Simulation summary

Formula & Case & Method & Remark & Shortest interfacial Hf-Ru bond, adsorbate Hf to substrate Ru [angstrom] \\
\hline
HfI4 adsorbed on bare Ru(0001) & coverage 0.99 per nm², intact & rev-vdW-DF2 & partly dissociated, with a bond stretched by over 18% & 2.44 \\